Calculated properties

- orthorhombic WMo2ReS8 (#25), neutral sulfur-on-molybdenum antisite (SMo) (site 1 of 2), supercell size: 24 atoms, reference: pure elements: r2SCAN+D3(BJ) formation energy 4.9 eV
- wurtzite MgO (P63mc), neutral Mg interstitial, 36-atom cell, O-rich: GGA-PBEsol formation energy 9.9 eV
- zinc-blende indium nitride, neutral interstitial copper (Cu_i), 32-atom host supercell, N-rich regime: MACE-MPA-0 (machine-learned potential) formation energy 2.5 eV
- tetragonal GeSiO4 (#82), neutral germanium vacancy (VGe), supercell size: 30 atoms, reference: pure elements: TPSS (remark: doubtful: it includes the strain energy of another functional's geometry) formation energy 9.2 eV
- monoclinic Ge4SSe2Te (#6), neutral sulfur-on-selenium antisite (SSe) (site 1 of 2), supercell size: 32 atoms, reference: pure elements: rSCAN (remark: doubtful: it includes the strain energy of another functional's geometry) formation energy -0.1 eV
- orthorhombic HfZrO3S (#25), neutral zirconium self-interstitial (Zr_i), supercell size: 24 atoms, reference: pure elements: GGA-PBEsol formation energy 0.2 eV
- tetragonal SnGeO2 (#129), neutral germanium vacancy (VGe), supercell size: 32 atoms, reference: pure elements: rVV10 formation energy 1.7 eV
- monoclinic yttrium niobate (#13), neutral yttrium-on-niobium antisite (YNb), supercell size: 24 atoms, reference: pure elements: GGA-PBE formation energy 3.7 eV
- cubic Li3SrGaTe4 (#215), neutral gallium-on-tellurium antisite (GaTe), supercell size: 36 atoms, reference: pure elements: GGA-PBEsol (remark: doubtful: it includes the strain energy of another functional's geometry) formation energy 2.2 eV
- Pt8Ge3Si5 (Cm), neutral Ge-on-Pt antisite (site 5 of 6), 32-atom cell, from the pure elements: SCAN (remark: doubtful: it includes the strain energy of another functional's geometry) formation energy 3.2 eV
- triclinic Ge2Si3 (#2), neutral interstitial copper (Cu_i), 30-atom host supercell, Ge-rich regime: LAK (remark: doubtful: it includes the strain energy of another functional's geometry) formation energy 2.3 eV
- Ga2CO (P3m1), neutral O vacancy, 36-atom cell, from the pure elements: MACE-MPA-0 (machine-learned potential) formation energy 3.6 eV
- alpha-cristobalite silica (#92), neutral oxygen vacancy (VO), 24-atom host supercell, Si-rich regime: GGA-PBE formation energy 0.9 eV
- orthorhombic TiMoN2 (#25), neutral molybdenum-on-titanium antisite (MoTi), supercell size: 32 atoms, reference: pure elements: r²SCAN formation energy 2.6 eV
- cubic MnGa4 (#229), neutral gallium self-interstitial (Ga_i), 30-atom host supercell, Mn-rich regime: LDA (remark: doubtful: it includes the strain energy of another functional's geometry) formation energy 1.0 eV
- Mo2SBr2 (Cmcm), neutral Mo interstitial, 30-atom cell, from the pure elements: r2SCAN+rVV10 formation energy 3.5 eV